DFT results

## parallel-stacked bilayer MoS2 along the AbA BcB → AbA CaC sliding path, at +4% biaxial strain, sites lettered from the bottom, anions in capitals
optB86b-vdW results
remark: not checked against measurements; this method probably binds layers somewhat too strongly
interlayer binding energy per unit area: 24.60 meV/Å²
sliding energy barrier: 18.04 meV per unit cell
area-normalised energy barrier to interlayer sliding: 1.927 meV/Å²

## a 4-layer stack of WS2 in AbA BcB CaC AcA stacking, sites lettered from the bottom, anions in capitals
rev-vdW-DF2 results
remark: not checked against measurements; this method probably binds layers somewhat too strongly
binding energy per pair of adjacent layers: 22.62 meV/Å²